Computed values

[PBEsol on HSE06 geometries] beta-Si3N4 [P63/m], Ir on Si's site, charge 0, spin 1/2, about Cs symmetry: total spin population on the Ir atoms = 0.51 electrons, total spin population on the N atoms = 0.42 electrons, total spin population on the Si atoms = 0.07 electrons